Simulation summary

Calculations on RbKAuBi [Pbcm] with r2SCAN+rVV10 yield a volume of 36.3 Å³/atom.
Calculations on ordered Hf0.25Zr0.75O2 [P-1] with HSE06 hybrid DFT yield a computed band gap of 5.29 eV.
Calculations on Pt3P4 [Pbca] with r2SCAN+rVV10 yield a net magnetic moment of 0.00 μB/atom.
With r2SCAN+rVV10, we obtain for BiSc3Te6 [P2_1/m] a net magnetic moment of 0.00 μB/atom.
Calculations on BaMnO2 [P3_121] with r2SCAN+U yield a largest atomic moment of 3.81 μB, a magnetisation of 0.00 T and a lead of parallel spins over the best other order of -86 meV per magnetic atom.
With r2SCAN meta-GGA, we obtain for Ta5C3 [P63/mmc] a net magnetic moment of 0.00 μB/atom.
With r2SCAN meta-GGA, we obtain for PaOs3B [Pm-3m] a volume of 14.9 Å³/atom.
With r2SCAN+rVV10, we obtain for (O2)2Al4(F2)F14 [Pm] a density of 2.81 g/cm³, an energy above competing phases of 34 meV/atom and a cohesive energy of 4.30 eV/atom.
Calculations on Bi2TeSe5 [P-1] with r2SCAN meta-GGA yield a volume of 30.4 Å³/atom.
Calculations on YPSe3 [Pnma] with r2SCAN+rVV10 yield a volume of 26.4 Å³/atom.
Calculations on ordered InTe0.5S2.5 [I-4] with r2SCAN+rVV10 yield a net magnetic moment of 0.00 μB/atom.
Calculations on YBi2SbTe6 [P2_1/m] with r2SCAN+rVV10 yield a density of 6.68 g/cm³, an energy above competing phases of 13 meV/atom and a cohesive energy of 3.30 eV/atom.
Calculations on copper indium diselenide (CuInSe2) [P3m1] with r2SCAN+rVV10 (remark: the crystal is unstable) yield an energy given off on taking up O2 of 4.58 eV per molecule.
Calculations on LiInGe2 [P63/mmc] with r2SCAN meta-GGA yield a density of 5.10 g/cm³, an energy above competing phases of 165 meV/atom, a cohesive energy of 3.01 eV/atom and a states at Fermi level of 0.28 per eV per atom.
With r2SCAN meta-GGA, we obtain for BaCaPtAs2 [P6_3mc] a net magnetic moment of 0.00 μB/atom.
Calculations on the (071) surface of Pt5Cd4In8 [Amm2] with r2SCAN meta-GGA yield a surface energy of 0.79 J/m2.